| crystal | space group | case | functional | result |
|---|---|---|---|---|
| CsCl-type CdAu | - | - | LDA (VWN) | electronic density of states near the Fermi level (within about 0.2 eV) 0.249 states/eV per atom; ⟨v_F⟩ 15.32 10⁵ m/s |
| tetragonal NiTi2 | No. 140 | in the unit cell of Zr2Ni | r2SCAN+rVV10 | electronic density of states near the Fermi level (within about 0.2 eV) 1.849 states/eV per atom |
| NbPtS4 | P2/m | on the lattice of NbPtSe4 | DFT-PBE | electronic density of states near the Fermi level (within about 0.2 eV) 0.571 states/eV per atom |
| NiSi2 | Fm-3m | - | r2SCAN+rVV10 | electronic density of states near the Fermi level (within about 0.2 eV) 0.271 states/eV per atom; ⟨v_F⟩ 6.597 10⁵ m/s |
| cubic Ni4TaTi | No. 216 | - | DFT-PBEsol | electronic density of states near the Fermi level (within about 0.2 eV) 1.426 states/eV per atom; maximum atom-resolved spin moment 0.009 μB |
| rhombohedral Si5Ge3Sn2 | No. 160 | - | DFT (LDA) | electronic density of states near the Fermi level (within about 0.2 eV) 0.143 states/eV per atom; Hill-averaged shear modulus G_H 36.16 GPa; Hill-averaged Young's modulus 92.85 GPa; elastic stiffness constant C11 116.0 GPa; elastic stiffness constant C12 41.15 GPa; elastic stiffness constant C13 47.45 GPa |
| hexagonal InS | No. 194 | - | DFT (r2SCAN) | electronic density of states near the Fermi level (within about 0.2 eV) 0.318 states/eV per atom |
| tetragonal Ni2LaGe2 | No. 139 | - | DFT-PBE | electronic density of states near the Fermi level (within about 0.2 eV) 0.786 states/eV per atom |